First-principles data

monoclinic hafnium(IV) oxide (P21/c), v_{O}-Sc_{Hf}, O site surrounded by 4 Hf atoms averaging 2.20 Å away, m_tot(q = -1) = 0 μB, m_tot(q = -2) = 1 μB; HSE (remark: the pair isn't bound at some charges; from an extrapolated curve; such barriers missed their lab check, and real ones can be far lower); Marcus barrier height for electron trapping at the defect with charge -1: 0.12 eV
titanium disilicide (TiSi2) (Cmcm), Sn diffusing by the vacancy mechanism, on the Si site, paired with a V_Si, axes a < c < b; optB86b-vdW on r2SCAN geometries (remark: not checked against measurements); E_b(solute–vacancy), with E_b > 0 for attraction: 0.38 eV
corundum (aluminum(III) oxide), Mo_{Al} defect, N↑ − N↓ equivalent to 0 μB at q = -3 and 1 μB at q = -4, higher-lying local minimum at q = -3; r²SCAN (remark: a lower electronic state was found; an unsure charge correction; such values missed their lab check); emission FWHM at 0 K for hole capture in charge state -4: 0.68 eV
gaseous PCl2(NiPr2), name: dichloro(diisopropylamino)phosphine; binary-encounter-Bethe (BEB) theory on Hartree-Fock orbitals with an ωB97M-V threshold (remark: not checked against measurements); k_ion (Maxwellian electrons, k_BT = 2 eV): 5.2e-16 m³/s; k_ion (Maxwellian electrons, k_BT = 3 eV): 4.4e-15 m³/s; k_ion (Maxwellian electrons, k_BT = 5 eV): 3.1e-14 m³/s; k_ion (Maxwellian electrons, k_BT = 10 eV): 1.7e-13 m³/s
amorphous As2Se3 network, reaction As-As + HCl → As-Cl + H-As of one molecule with one As-As bond, at one 2.55 Å bond picked for a low transition state, with the attacked As bonded to 2 Se and 1 As, and the leaving As to 1 Se and 2 As at angles of 85° and 101° to the bond, with the molecule beside it, before it reacts; r2SCAN+rVV10 (remark: a learned potential made the glass); q_Bader(attacked As): 0.36 e; leaving As Bader charge: 0.23 e; QTAIM charge of the molecule's Cl atom: -0.43 e; net atomic charge of the transferred H from Bader analysis: 0.33 e
Ti2AlN (P63/mmc), F trapped at a vacancy of Al, F next to 3 Ti, including the vacancy's formation, F taken from F2 gas, removed Al referred to the pure element; PBEsol on rescaled r2SCAN geometries (remark: not checked against measurements); solution energy E_sol excluding zero-point energy: -1.18 eV; solution energy E_sol with r²SCAN ZPE: -1.15 eV
a-GaZnO (Ga:Zn = 2:1), Ga atom (with a share of the trapped electrons; neighbours O at 1.91, 1.93 and 1.96 Å; nearest metal Zn at 2.37 Å; 2.37 Å from the defect) at an O vacancy holding one H (charge -1; as H on metal; the missing O was bonded to 2 Ga and 1 Zn; nearest metals Zn at 1.8 Å, Ga at 1.8 Å, Ga at 2.4 Å, Ga at 3.0 Å and Ga at 3.2 Å); r²SCAN (remark: such values missed their lab check; a learned potential made the glass; it may ionize in a larger cell; metals trap two of the electrons); ⁷¹Ga quadrupole coupling C_Q (eQV_zz/h): 16.4 MHz; electric field gradient asymmetry parameter: 0.80
H-covered Si(001)-2×1, reaction GeH3(g) + H* → GeH4(g) (abstraction by a radical) at a surface Ge atom next to Ge, 2.36 nm² cell; r2SCAN+rVV10 (remark: not checked against measurements); reaction energy with reactants and products at infinite separation: -0.53 eV; energy of reaction with all products still adsorbed, relative to the isolated reactants: -0.74 eV; ΔE_des (gaseous product): 0.21 eV
Ge(100)-(2×1), with one F on each dimer atom, etch step (*Ge)2GeF2 + F(g) → (*Ge)GeF3 + *Ge• (F• breaking the Ge-Ge back bond; once the site has reacted with 1 F2), 1.28 nm² cell; HSE06-D3(BJ)//r2SCAN+rVV10 (remark: this method missed its lab check on barriers; a barrierless path may exist; any barrier to the etchant's arrival is left out; its electronic state is in doubt; no saddle was found; semilocal DFT tends to lower or remove radicals' barriers); activation energy from the initial state: -0.13 eV; overall activation energy, taken as the largest climb from any state to a later one: 0.00 eV
transition state of the second step of aqueous silicon–nitrogen bond cleavage by OH⁻ in the silicon nitride model compound Si(NH2)3–NH2, 1 further explicit water, etchant at 1 mol/L, associative path; at this point: H transfer; ωB97M-V/SMD//B3LYP-D4; Wiberg bond order between the central Si and the leaving N: 0.73; charge of the central Si in Knizia's intrinsic atomic orbital scheme: 1.70 e; IAO charge on the leaving N: -1.06 e
a-InGaO (In:Ga = 1:1), O atom (bonded to 3 In and 1 Ga; 2.71 Å from the defect) at an O vacancy holding one H (charge -1; as H on metal; the missing O was bonded to 1 In and 3 Ga; nearest metals In at 1.5 Å, Ga at 1.7 Å, Ga at 2.1 Å, Ga at 2.7 Å and Ga at 3.0 Å); r²SCAN (remark: not checked against measurements; a learned potential made the glass; metals trap two of the electrons, and in HSE06 such forms are almost never as stable as charge +1; includes a lasting rearrangement of the glass; without the cell's charged background, about 0.2 eV higher per unit of positive charge; with the core hole its sign may differ); initial-state O 1s binding energy relative to the average for oxygen in the defect-free film: 0.39 eV; initial-state chemical shift of the O 1s XPS binding energy from the same atom's defect-free value: 0.15 eV
amorphous mixed oxide of indium, gallium and zinc in the atomic proportions 10:1:1, O atom (bonded to 3 In and 1 Zn; 3.53 Å from the defect) at an O vacancy holding two H (charge 0; as two H on metals; the missing O was bonded to 2 In and 1 Ga; nearest metals In at 1.8 Å, In at 2.1 Å, Ga at 2.9 Å, In at 3.2 Å and In at 3.5 Å); HSE06 on r2SCAN geometries (remark: such values missed their lab check; a learned potential made the glass); ¹⁷O QCC (C_Q): -5.08 MHz
borosilicate glass with an atomic ratio B:Si = 4:15 (modeled as Si30B8O72), one HF molecule, at one cell's bottleneck, in a ring of 8 Si and 8 O atoms, centred 1.85 Å from the nearest atom of the undisturbed glass, closest contact H to O 1.63 Å, at the transition state; r2SCAN+rVV10 (remark: the glass is a bond-switching model); ω_harm of the guest (highest mode, fixed host): 3500 cm⁻¹; 2nd highest guest harmonic frequency in the frozen-host approximation: 790 cm⁻¹; harmonic vibrational frequency of the guest's 3rd highest mode with the glass atoms frozen: 670 cm⁻¹; 4th highest harmonic vibrational wavenumber of the guest in the rigid glass: 240 cm⁻¹; 5th highest harmonic vibrational wavenumber of the guest in the rigid glass: 230 cm⁻¹
Cl atom on the mixed Ni/Si-terminated NiSi(111) surface bearing 3.5 N(CH3)2/nm², surface cell area 1.16 nm²; rev-vdW-DF2; minimum adsorbate–surface Cl–Si distance: 2.17 Å
rutile germanium(IV) oxide (P42/mnm), Ga_{Ge}-As_{Ge}, charge 0, atom: As with 6 O at 1.80 to 1.87 Å, part of the defect; HSE06 ΔSCF on r2SCAN geometries (remark: such values missed their lab check); As 3d core-level binding energy shift relative to substitutional As on the Ge site in charge state +1: -0.46 eV
m-zirconium(IV) oxide, Si_{Zr}-F_{O}, charge 0, spin 1/2, on the O site with 4 Zr at a mean 2.21 Å, about C1 symmetry, nucleus: O with 1 Si at 1.67 Å and 2 Zr at 2.13 to 2.20 Å, 1.67 Å from the atom with the most spin; r2SCAN on HSE06 geometries (remark: this charge is never the stable one; in a test radical the isotropic part was over 25% off the all-electron value); ¹⁷O Fermi contact term: -56.7 MHz; anisotropic ¹⁷O hyperfine coupling constant b (A∥ = a + 2b): -9.94 MHz